Calculated properties

crystal	case	method	effective CN of Ge	mean Ge bond length [Å]	effective CN of Hf	mean Hf bond length [Å]	effective CN of Zr	mean Zr bond length [Å]
Hf0.75Zr0.25O2:Ge (Pca2₁, Ge on 6.25% of cation sites)	zero pressure, one Hf23Zr7Ge2O64 SQS	r2SCAN+rVV10	5.5	1.918	6.5	2.120	6.7	2.139